PBEsol run on K4CuP2 (space group R-3m) finished: calculated density = 2.063 g cm⁻³, average nearest-neighbor distance = 2.804 Å, a = 5.492 Å, c-axis length = 26.06 Å, average distance from the Cu site to its 2 nearest neighbors = 2.149 Å
LDA run on antiperovskite K3OCl finished: calculated density = 2.235 g cm⁻³, average nearest-neighbor distance = 2.710 Å, a = 5.005 Å, average distance from the K site to its 2 nearest neighbors = 2.503 Å
LDA run on Ba2ZrSnO6 (space group Fm-3m) finished: calculated density = 6.855 g cm⁻³, average nearest-neighbor distance = 2.231 Å, a = 8.255 Å, average distance from the Zr site to its 6 nearest neighbors = 2.071 Å
PBE run on LuAP (space group P63/mmc) finished: calculated density = 7.275 g cm⁻³, average nearest-neighbor distance = 1.937 Å, a = 3.385 Å, c-axis length = 11.50 Å, minimum Al–neighbor distance d_min = 1.841 Å; vs expt.: a = 3.614, c = 10.5 Å; LuAlO3 (perovskite, Pnma): density 8.34 g/cm³ (single crystal)
r2SCAN run on Zr3CN2 (space group C2/m) finished: calculated density = 6.994 g cm⁻³, average nearest-neighbor distance = 2.295 Å, a = 10.36 Å, lattice constant b = 4.622 Å, c-axis length = 6.558 Å, ∠(a, c) of the conventional cell = 108.4 deg
PBEsol run on sphalerite zinc telluride finished: calculated density = 5.736 g cm⁻³, average nearest-neighbor distance = 2.628 Å, a = 6.068 Å, average distance from the Te site to its 4 nearest neighbors = 2.628 Å; vs expt.: density 5.636 g/cm³ (300 K), a = 6.1 Å (cubic)
PBEsol run on Fe2Pt3Pd3 (space group P4mm) finished: calculated density = 14.90 g cm⁻³, average nearest-neighbor distance = 2.707 Å, a = 3.843 Å, c-axis length = 7.665 Å, average distance from the Pd site to its 12 nearest neighbors = 2.712 Å
PBEsol run on α-iron, +1.5% uniaxial strain along [110] finished: calculated density = 8.369 g cm⁻³, average nearest-neighbor distance = 2.420 Å, minimum first-shell coordination distance d_min of Fe = 2.420 Å, maximum first-shell bond length around iron = 2.446 Å, average strain perpendicular to the loading direction = -0.409 %; vs expt.: unstrained Fe (Im-3m): density 7870 kg/m³ (at STP)
r2SCAN run on Ba3HfZr2O9 (space group P4/mmm) finished: calculated density = 6.871 g cm⁻³, average nearest-neighbor distance = 2.268 Å, a = 4.196 Å, c-axis length = 12.59 Å, average distance from the Zr site to its 6 nearest neighbors = 2.100 Å
PBEsol run on Ga3Al2N2Sb3 (space group Imm2) finished: calculated density = 5.435 g cm⁻³, average nearest-neighbor distance = 2.160 Å, a = 3.794 Å, lattice constant b = 19.23 Å, c-axis length = 5.498 Å, average distance from the N site to its 4 nearest neighbors = 2.026 Å
PBE+D3(BJ) run on CuCl (space group P42/ncm) finished: calculated density = 3.898 g cm⁻³, average nearest-neighbor distance = 2.161 Å, a = 3.864 Å, c-axis length = 11.29 Å, minimum Cu–neighbor distance d_min = 2.161 Å; vs expt.: CuCl (phase not stated): density 4.14 g/cm³ (cubic crystals)
PBE run on magnesium zirconate (space group Cm) finished: calculated density = 4.399 g cm⁻³, average nearest-neighbor distance = 2.034 Å, a = 15.20 Å, lattice constant b = 3.229 Å, c-axis length = 7.784 Å, ∠(a, c) of the conventional cell = 104.1 deg
PBEsol run on Pb3SnS4 (space group Cmmm) finished: calculated density = 7.160 g cm⁻³, average nearest-neighbor distance = 2.913 Å, a = 8.295 Å, lattice constant b = 11.72 Å, c-axis length = 4.144 Å, average distance from the S site to its 6 nearest neighbors = 2.931 Å
PBE run on In3AlP4 (space group P3m1) finished: calculated density = 4.122 g cm⁻³, average nearest-neighbor distance = 2.499 Å, a = 4.122 Å, c-axis length = 13.56 Å, first-shell ⟨d⟩ at the P site = 2.527 Å
PBE run on CdBeSeTe (space group Pmm2) finished: calculated density = 5.257 g cm⁻³, average nearest-neighbor distance = 2.459 Å, a = 4.074 Å, lattice constant b = 4.163 Å, c-axis length = 6.109 Å, average distance from the Be site to its 4 nearest neighbors = 2.409 Å
PBE run on Mg3CdO4 (space group C2/m) finished: calculated density = 4.846 g cm⁻³, average nearest-neighbor distance = 2.133 Å, a = 10.34 Å, lattice constant b = 3.097 Å, c-axis length = 5.420 Å, ∠(a, c) of the conventional cell = 100.1 deg